First-principles data

| compound | symmetry | system | functional | remark | result |
|---|---|---|---|---|---|
| Hf$_{5}$Ga$_{2}$C$_{3}$ | R$\bar{3}$m | P = 4 GPa | PBEsol | - | lowest optical phonon at the zone centre (negative if imaginary) 50.04 cm⁻¹ |
| LuRuIrGa2 | I-4m2 | - | PBEsol | - | lowest optical phonon at the zone centre (negative if imaginary) 31.93 cm⁻¹ |
| AgCu$_{2}$GaO$_{4}$ | I$\bar{4}$2m | - | PBEsol | - | lowest optical phonon at the zone centre (negative if imaginary) 63.45 cm⁻¹ |
| ZnSnPAs | R3m | - | HSE06 | - | lowest optical phonon at the zone centre (negative if imaginary) 59.30 cm⁻¹ |
| TiV$_{2}$Ru | F$\bar{4}$3m | P = 6 GPa | r2SCAN | - | lowest optical phonon at the zone centre (negative if imaginary) 230.5 cm⁻¹ |
| Mo$_{2}$BGa | P6$_{3}$/mmc | - | PET-OMat-S (machine-learned potential) | - | lowest optical phonon at the zone centre (negative if imaginary) 85.55 cm⁻¹ |
| B$_{2}$Ga$_{2}$Al$_{3}$P$_{7}$ | R3m | - | GFN1-xTB (tight binding) | - | lowest optical phonon at the zone centre (negative if imaginary) 46.96 cm⁻¹ |
| Ba$_{4}$ZnCd | Cmmm | - | HSE06 | - | lowest optical phonon at the zone centre (negative if imaginary) 41.91 cm⁻¹ |
| Cd$_{2}$SeTe | I$\bar{4}$2d | - | r2SCAN | - | lowest optical phonon at the zone centre (negative if imaginary) 38.50 cm⁻¹ |
| Ti3Mg5 | Pmmm | - | HSE06 | doubtful: it relaxed to a cell whose proportions differ from the given one's by over 8% | lowest optical phonon at the zone centre (negative if imaginary) 108.0 cm⁻¹ |
| In2GaAsP2 | Imm2 | - | r2SCAN | - | lowest optical phonon at the zone centre (negative if imaginary) 69.85 cm⁻¹; mean lattice thermal conductivity at 300 K 29.11 W/(m K); mean lattice thermal conductivity at 300 K with a single isotope of each element 29.35 W/(m K) |
| TiNbAu | P4/nmm | P = 8 GPa | PBEsol | - | lowest optical phonon at the zone centre (negative if imaginary) 86.39 cm⁻¹ |
| HgCd5Se2Te4 | P3m1 | - | PBEsol | - | lowest optical phonon at the zone centre (negative if imaginary) 17.26 cm⁻¹; mean lattice thermal conductivity at 300 K 1.810 W/(m K); lattice thermal conductivity across the c axis at 300 K 1.967 W/(m K); mean lattice thermal conductivity at 300 K with a single isotope of each element 1.824 W/(m K) |
| Na$_{2}$SnGeBr$_{6}$ | R3 | - | PBEsol | - | lowest optical phonon at the zone centre (negative if imaginary) 38.15 cm⁻¹; mean electronic relative permittivity 5.206; long-wavelength refractive index (mean over directions) 2.282 |
| ZrAgGa2 | P4/mmm | at 3 GPa | r2SCAN | - | lowest optical phonon at the zone centre (negative if imaginary) 95.89 cm⁻¹ |
| LaTi$_{2}$SnC | P4/mmm | - | PBEsol | - | lowest optical phonon at the zone centre (negative if imaginary) -75.30 cm⁻¹ |